Computed values

compound & symmetry & theory & result \\
\hline
AlAuS2 & R-3m, rhombohedral & GGA-PBEsol & lowest ω_opt(Γ) (< 0 if imaginary) 86.97 cm⁻¹; ⟨ε∞⟩ 8.132; long-wavelength index of refraction (isotropic average) 2.852 \\
Ti3S2Te4 & P3m1, trigonal & rVV10 & lowest ω_opt(Γ) (< 0 if imaginary) 20.01 cm⁻¹ \\